Simulation summary

Ti2Au (I4/mmm) by r²SCAN → volumetric mass density 9.54 g/cc, energy above the lowest-energy combination of other phases 50 meV atom⁻¹, atomization energy per atom 4.63 eV/atom, density of states at the Fermi level 0.36 per eV per atom